DFT results

r2SCAN gives orthorhombic Nb12PtAu3 [Pmmm] a formation energy of -0.2 eV/atom.